| Crystal | Symmetry | Case | Method | Remark | Result |
|---|---|---|---|---|---|
| Si2N2O | Cmc21 | N on O's site next to interstitial H, charge 0 | r²SCAN | such values missed their lab check | initial-state N 1s binding-energy shift from the perfect crystal (one atom 0.5 Å from the defect's centre) -0.10 eV; initial-state N 1s binding-energy shift from the perfect crystal (mean over 2 atoms 2.6 Å from the defect's centre) -0.04 eV; initial-state N 1s binding-energy shift from the perfect crystal (mean over 2 atoms 3.1 Å from the defect's centre) -0.02 eV; initial-state N 1s binding-energy shift from the perfect crystal (mean over 2 atoms 3.2 Å from the defect's centre) -0.07 eV; initial-state O 1s binding-energy shift from the perfect crystal (one atom 3.3 Å from the defect's centre) 0.12 eV; initial-state N 1s binding-energy shift from the perfect crystal (mean over 2 atoms 3.6 Å from the defect's centre) 0.04 eV |
| h-BN | P63/mmc | B on N's site, at the measured lattice, charge 0 | r²SCAN | such values missed their lab check | initial-state N 1s binding-energy shift from the perfect crystal (mean over 6 atoms 2.6 Å from the defect's centre) -0.15 eV; initial-state N 1s binding-energy shift from the perfect crystal (mean over 2 atoms 3.3 Å from the defect's centre) 0.13 eV |
| β-silicon nitride | - | silicon-site zinc (Zn_Si), charge -2 | r²SCAN | such values missed their lab check | initial-state N 1s binding-energy shift from the perfect crystal (mean over 4 atoms 1.9 Å from the defect's centre) -2.36 eV; initial-state N 1s binding-energy shift from the perfect crystal (one atom 3.1 Å from the defect's centre) -0.96 eV; initial-state N 1s binding-energy shift from the perfect crystal (one atom 3.3 Å from the defect's centre) -0.97 eV; initial-state N 1s binding-energy shift from the perfect crystal (one atom 3.4 Å from the defect's centre) -0.91 eV |
| wurtzite AlN | P63mc | interstitial H next to interstitial N, charge -2 | r²SCAN | such values missed their lab check | initial-state N 1s binding-energy shift from the perfect crystal (one atom 1.2 Å from the defect's centre) -1.47 eV; initial-state N 1s binding-energy shift from the perfect crystal (one atom 1.6 Å from the defect's centre) -1.46 eV; initial-state N 1s binding-energy shift from the perfect crystal (one atom 2.5 Å from the defect's centre, the lower in value of 2 sorts there) -1.21 eV; initial-state N 1s binding-energy shift from the perfect crystal (one atom 2.5 Å from the defect's centre, the higher in value of 2 sorts there) -1.00 eV; initial-state N 1s binding-energy shift from the perfect crystal (one atom 2.9 Å from the defect's centre) -1.32 eV; initial-state N 1s binding-energy shift from the perfect crystal (one atom 3.0 Å from the defect's centre, the lower in value of 2 sorts there) -1.23 eV |
| wurtzite gallium nitride | P6₃mc, hexagonal | silicon-fluorine pair (Si_Ga–Fᵢ), charge 0 | r²SCAN | such values missed their lab check | initial-state N 1s binding-energy shift from the perfect crystal (one atom 1.8 Å from the defect's centre) 0.03 eV; initial-state N 1s binding-energy shift from the perfect crystal (mean over 2 atoms 1.9 Å from the defect's centre) -0.04 eV; initial-state N 1s binding-energy shift from the perfect crystal (one atom 2.7 Å from the defect's centre) 0.32 eV; initial-state N 1s binding-energy shift from the perfect crystal (one atom 3.0 Å from the defect's centre, the lower in value of 2 sorts there) -0.34 eV; initial-state N 1s binding-energy shift from the perfect crystal (mean over 2 atoms 3.0 Å from the defect's centre, the higher in value of 2 sorts there) -0.26 eV |